At the r2SCAN+rVV10 level, C₂₆H₃₄N₈NiO₆S₂ (space group P1̄) shows a Js of 0.032 T.
According to DFT-r2SCAN, MoCrRh6 (space group P4/mmm) has a Js of 0.24 T and a spin polarization of the density of states at the Fermi level of 36 %.
At the DFT-r2SCAN level, WMnRh₆ (space group P4/mmm) shows a Js of 0.40 T and a spin polarization of the density of states at the Fermi level of 19 %.
According to DFT-r2SCAN, FePd₆Al (space group Cmmm) has a Js of 0.43 T and a spin polarization of the density of states at the Fermi level of -26 %.
At the DFT-r2SCAN level, ZrNi₄ (space group C2/m) shows a Js of 0.12 T and a spin polarization of the density of states at the Fermi level of -40 %.
At the DFT-r2SCAN level, Ti₅Bi₄ (space group I4/m) shows a Js of 0.30 T and a spin polarization of the density of states at the Fermi level of 6 %.
According to r2SCAN+rVV10, CeScBr5 (space group P21/m) has a Js of 0.12 T.
According to DFT-r2SCAN, GdCr2Si2 (space group I4/mmm) has a Js of 0.96 T and a spin polarization of the density of states at the Fermi level of -25 %.